Computed values

Q: What does GGA-PBEsol give for SnCuAg2 [#6]?
A: The bulk modulus is 108 GPa.

Task: estimate the SevenNet-l3i5 (machine-learned potential) result for NbWVTiO8 [#47] (remark: doubtful: it relaxed to a cell whose proportions differ from the given one's by over 8%).
Answer: bulk modulus 208 GPa

Q: What does PET-OMat-S (machine-learned potential) give for Ni3Fe2Mn [#47]?
A: The bulk modulus is 97 GPa.

Q: What does MACE-MPA-0 (machine-learned potential) give for Li3TlTe3 [Pm-3m]?
A: The bulk modulus is 29 GPa.

Q: What does PET-OMat-S (machine-learned potential) give for Ni3FeB2 [#42] (remark: not the ground state)?
A: The bulk modulus is 245 GPa.

Task: estimate the GGA-PBEsol result for Cd2SO [#123].
Answer: bulk modulus 103 GPa

Q: What does Stillinger-Weber (force field) give for ZnHgSeTe [#160]?
A: The bulk modulus is 53 GPa.

Task: estimate the PET-MAD-S 1.6+D3(BJ) (machine-learned potential) result for BiSbTe3 [#8].
Answer: bulk modulus 28 GPa